Simulation summary

According to r²SCAN, Ti2Mn2Sn in Cmmm, no. 65 has a bare plasma frequency ωpl of 3.87 eV, a Fermi velocity vF (rms) of 3.65 ×10⁵ m/s, a product of resistivity and mean free path of 13.4 ×10⁻¹⁶ Ω m², a ħω_p,min of 3.11 eV, a maximum plasma energy ħω_p of 4.60 eV and a ρλ along the most favorable axis of 10.7 ×10⁻¹⁶ Ω m².
At the r²SCAN level, Ba4LuRe2O12 in R-3m, no. 166 shows a bare plasma frequency ωpl of 0.78 eV, a Fermi velocity vF (rms) of 1.19 ×10⁵ m/s, a product of resistivity and mean free path of 104 ×10⁻¹⁶ Ω m², a ħω_p,min of 0.68 eV, a maximum plasma energy ħω_p of 0.83 eV and a ρλ along the most favorable axis of 97.1 ×10⁻¹⁶ Ω m².
At the r²SCAN level, ZrPdIn in P-62m shows a bare plasma frequency ωpl of 2.35 eV, a Fermi velocity vF (rms) of 3.03 ×10⁵ m/s, a product of resistivity and mean free path of 30.0 ×10⁻¹⁶ Ω m², a ħω_p,min of 0.87 eV, a maximum plasma energy ħω_p of 3.87 eV and a ρλ along the most favorable axis of 11.3 ×10⁻¹⁶ Ω m².
According to r²SCAN, Nb3V8W in P3m1, no. 156 has a bare plasma frequency ωpl of 2.94 eV, a Fermi velocity vF (rms) of 2.89 ×10⁵ m/s, a product of resistivity and mean free path of 17.5 ×10⁻¹⁶ Ω m², a ħω_p,min of 2.09 eV, a maximum plasma energy ħω_p of 3.28 eV and a ρλ along the most favorable axis of 14.2 ×10⁻¹⁶ Ω m².
According to r²SCAN, Mn3PaSe6 in R3, no. 146 has a bare plasma frequency ωpl of 1.37 eV, a Fermi velocity vF (rms) of 2.10 ×10⁵ m/s, a product of resistivity and mean free path of 59.5 ×10⁻¹⁶ Ω m², a ħω_p,min of 1.37 eV, a maximum plasma energy ħω_p of 1.39 eV and a ρλ along the most favorable axis of 56.2 ×10⁻¹⁶ Ω m².
According to r²SCAN, Am2PN4 in Pnma has a bare plasma frequency ωpl of 1.13 eV, a Fermi velocity vF (rms) of 1.07 ×10⁵ m/s, a product of resistivity and mean free path of 44.6 ×10⁻¹⁶ Ω m², a ħω_p,min of 0.85 eV, a maximum plasma energy ħω_p of 1.46 eV and a ρλ along the most favorable axis of 27.9 ×10⁻¹⁶ Ω m².
At the r²SCAN level, La3Ir2Pd2Sn4 in Immm, no. 71 shows a bare plasma frequency ωpl of 2.72 eV, a Fermi velocity vF (rms) of 3.53 ×10⁵ m/s, a product of resistivity and mean free path of 25.4 ×10⁻¹⁶ Ω m², a ħω_p,min of 2.29 eV, a maximum plasma energy ħω_p of 3.28 eV and a ρλ along the most favorable axis of 17.2 ×10⁻¹⁶ Ω m².
According to r²SCAN, V12FeSn3 in Pmmm, no. 47 has a bare plasma frequency ωpl of 2.32 eV, a Fermi velocity vF (rms) of 1.72 ×10⁵ m/s, a product of resistivity and mean free path of 17.6 ×10⁻¹⁶ Ω m², a ħω_p,min of 2.03 eV, a maximum plasma energy ħω_p of 2.47 eV and a ρλ along the most favorable axis of 15.9 ×10⁻¹⁶ Ω m².